Calculated properties

Crystal & Symmetry & Functional & Computed minimum direct band gap [eV] \\
\hline
triclinic CaLaHfB₃N₆ & P1̄ & DFT-HSE06 & 3.70 \\